Relaxed structures from a DFT study of interstitial H in BAs (F-43m)

They can include metastable forms, forms that only their symmetry keeps from distorting, and reference structures, such as a clean host or a free molecule. Many lattices were held, and may come from another functional. Learned potentials proposed many of the starting structures, and made any amorphous part.

A supercell with the defect (32 As, 32 B and 1 H atoms, charge +1), relaxed in r2SCAN:
65
Lattice="0 9.569 0 -9.569 0 0 0 0 9.569" pbc="T T T"
B -4.774 0.008 0.003
B -0.008 0.003 0.001
B -7.171 2.398 0.003
As -1.366 3.796 0.988
As -8.348 1.165 1.19
As -3.581 1.205 1.205
As -5.979 3.589 1.195
As -8.36 5.994 1.201
As -3.626 6.017 1.181
As -5.976 8.377 1.197
As -1.195 8.373 1.197
H -0.934 2.677 2.103
B -4.782 2.395 2.389
B -7.171 4.782 2.386
B -2.433 4.838 2.385
B -9.564 7.181 2.39
B -4.797 7.19 2.396
B -7.159 9.558 2.397
B -2.382 9.564 2.396
B -9.423 2.227 2.557
As -5.973 1.194 3.591
As -8.348 3.594 3.619
As -3.581 3.579 3.579
As -5.977 5.974 3.589
As -1.193 5.987 3.582
As -8.359 8.359 3.593
As -3.593 8.371 3.591
As -1.192 1.112 3.672
B -4.781 0 4.785
B -7.159 2.388 4.795
B -2.381 2.388 4.789
B -4.774 4.781 4.777
B -0.008 4.784 4.782
B -7.166 7.169 4.785
B -2.391 7.177 4.78
B -9.536 9.524 4.829
As -8.359 1.191 5.995
As -3.593 1.193 5.982
As -5.976 3.587 5.976
As -1.195 3.587 5.981
As -8.373 5.977 5.975
As -3.592 5.983 5.972
As -5.979 8.372 5.982
As -1.201 8.355 5.998
B -7.166 -0.001 7.184
B -2.391 0.004 7.177
B -9.564 2.394 7.172
B -4.797 2.389 7.163
B -7.171 4.788 7.166
B -2.397 4.788 7.161
B -9.553 7.177 7.176
B -4.781 7.181 7.172
As -3.626 3.603 8.336
As -5.978 1.195 8.379
As -1.193 1.202 8.366
As -8.36 3.583 8.36
As -5.989 5.989 8.364
As -1.215 6 8.353
As -8.373 8.378 8.376
As -3.592 8.382 8.37
B -2.433 2.4 9.515
B -9.521 4.818 9.536
B -4.799 4.795 9.559
B -7.171 7.187 9.565
B -2.398 7.192 9.566

A supercell with the defect (32 As, 32 B and 1 H atoms, charge +1), relaxed in HSE06:
65
Lattice="0 9.569 0 -9.569 0 0 0 0 9.569" pbc="T T T"
B -4.773 0.007 0.003
B -7.17 2.398 0.001
As -1.355 3.788 0.996
As -8.351 1.168 1.186
As -3.581 1.205 1.205
As -5.979 3.589 1.195
As -8.358 5.995 1.202
As -3.624 6.016 1.182
As -5.976 8.379 1.197
As -1.194 8.372 1.197
H -0.981 2.656 2.129
B -4.782 2.396 2.389
B -7.17 4.783 2.387
B -2.431 4.838 2.386
B -9.563 7.182 2.389
B -4.797 7.191 2.395
B -7.162 9.562 2.396
B -2.381 9.564 2.396
B -9.435 2.244 2.54
As -5.974 1.194 3.59
As -8.351 3.598 3.617
As -3.581 3.579 3.579
As -5.976 5.974 3.589
As -1.193 5.988 3.582
As -8.359 8.359 3.593
As -3.593 8.372 3.591
As -1.191 1.111 3.673
B -4.782 0 4.784
B -7.162 2.388 4.791
B -2.381 2.388 4.789
B -4.773 4.782 4.777
B -0.007 4.786 4.782
B -7.165 7.17 4.785
B -2.39 7.178 4.78
B -9.535 9.524 4.829
As -8.359 1.191 5.994
As -3.593 1.193 5.982
As -5.976 3.587 5.974
As -1.194 3.587 5.981
As -8.372 5.978 5.976
As -3.59 5.983 5.973
As -5.978 8.372 5.982
As -1.201 8.355 5.998
B -7.165 0 7.183
B -2.39 0.004 7.176
B -9.563 2.395 7.171
B -4.797 2.389 7.162
B -7.17 4.789 7.165
B -2.395 4.787 7.162
B -9.553 7.176 7.177
B -4.78 7.181 7.172
As -3.624 3.602 8.337
As -5.976 1.195 8.379
As -1.193 1.202 8.365
As -8.358 3.582 8.359
As -5.987 5.989 8.364
As -1.212 5.996 8.357
As -8.372 8.378 8.375
As -3.59 8.38 8.371
B -2.431 2.398 9.515
B -9.514 4.817 9.537
B -0.007 0.002 9.567
B -4.797 4.795 9.559
B -7.17 7.188 9.564
B -2.395 7.191 9.566

A supercell with the defect (32 As, 32 B and 1 H atoms, charge +1), relaxed in PBEsol:
65
Lattice="0 9.569 0 -9.569 0 0 0 0 9.569" pbc="T T T"
B -4.77 0.009 0.003
B -7.17 2.399 0
As -1.336 3.783 1.001
As -8.358 1.172 1.184
As -3.578 1.206 1.205
As -5.978 3.59 1.194
As -8.354 5.998 1.201
As -3.621 6.015 1.181
As -5.976 8.382 1.195
As -1.193 8.372 1.196
H -1.048 2.601 2.183
B -4.781 2.396 2.388
B -7.17 4.784 2.386
B -2.424 4.835 2.383
B -9.561 7.182 2.389
B -4.797 7.191 2.394
B -7.165 9.567 2.393
B -2.381 9.562 2.397
B -9.455 2.261 2.524
As -5.975 1.197 3.588
As -8.358 3.601 3.612
As -3.578 3.579 3.578
As -5.974 5.973 3.588
As -1.192 5.989 3.582
As -8.355 8.359 3.591
As -3.594 8.371 3.591
As -1.194 1.102 3.682
B -4.783 0.001 4.783
B -7.165 2.391 4.786
B -2.381 2.387 4.791
B -4.77 4.781 4.775
B -0.008 4.788 4.782
B -7.162 7.169 4.783
B -2.39 7.178 4.779
B -9.527 9.521 4.832
As -8.355 1.193 5.994
As -3.594 1.193 5.983
As -5.976 3.589 5.971
As -1.193 3.588 5.981
As -8.371 5.979 5.974
As -3.589 5.983 5.973
As -5.977 8.372 5.981
As -1.202 8.355 5.998
B -7.162 0.001 7.184
B -2.39 0.005 7.175
B -9.561 2.396 7.171
B -4.797 2.39 7.163
B -7.167 4.791 7.162
B -2.394 4.787 7.163
B -9.551 7.177 7.176
B -4.778 7.182 7.172
As -3.621 3.604 8.338
As -5.975 1.196 8.38
As -1.192 1.202 8.363
As -8.354 3.584 8.355
As -5.986 5.99 8.363
As -1.212 5.997 8.356
As -8.371 8.38 8.374
As -3.589 8.381 8.371
B -2.424 2.401 9.518
B -9.507 4.82 9.533
B -0.008 0.002 9.565
B -4.796 4.795 9.558
B -7.167 7.191 9.562
B -2.394 7.191 9.566

A supercell with the defect (32 As, 32 B and 1 H atoms, charge +1), relaxed in RPBE:
65
Lattice="0 9.569 0 -9.569 0 0 0 0 9.569" pbc="T T T"
B -4.771 0.008 0.004
B -7.171 2.398 0.001
As -1.348 3.79 0.994
As -8.356 1.171 1.185
As -3.579 1.206 1.206
As -5.978 3.59 1.194
As -8.355 5.997 1.201
As -3.623 6.016 1.181
As -5.976 8.381 1.196
As -1.194 8.373 1.196
H -1.008 2.627 2.157
B -4.782 2.396 2.388
B -7.171 4.783 2.386
B -2.427 4.836 2.385
B -9.562 7.182 2.389
B -4.797 7.19 2.395
B -7.164 9.565 2.394
B -2.381 9.563 2.397
B -9.449 2.25 2.535
As -5.975 1.196 3.588
As -8.356 3.599 3.613
As -3.579 3.578 3.578
As -5.975 5.973 3.588
As -1.192 5.989 3.582
As -8.356 8.359 3.592
As -3.594 8.371 3.591
As -1.193 1.104 3.68
B -4.783 0.001 4.783
B -7.164 2.39 4.788
B -2.381 2.387 4.79
B -4.771 4.78 4.776
B -0.008 4.787 4.782
B -7.163 7.169 4.784
B -2.39 7.177 4.779
B -9.529 9.52 4.833
As -8.356 1.192 5.994
As -3.594 1.193 5.982
As -5.976 3.588 5.972
As -1.194 3.588 5.98
As -8.371 5.979 5.974
As -3.59 5.983 5.972
As -5.977 8.372 5.981
As -1.202 8.354 5.999
B -7.163 0 7.184
B -2.39 0.005 7.176
B -9.562 2.395 7.171
B -4.797 2.389 7.163
B -7.169 4.79 7.163
B -2.394 4.787 7.162
B -9.551 7.176 7.177
B -4.779 7.181 7.172
As -3.623 3.604 8.337
As -5.975 1.196 8.38
As -1.192 1.202 8.364
As -8.355 3.583 8.356
As -5.987 5.99 8.363
As -1.212 5.997 8.356
As -8.371 8.379 8.375
As -3.59 8.381 8.37
B -2.427 2.399 9.517
B -9.51 4.819 9.535
B -0.008 0.003 9.566
B -4.797 4.795 9.558
B -7.169 7.19 9.563
B -2.395 7.191 9.566
